1. InAl4N4Sb (I-4): TPSS electron effective mass 0.18 electron masses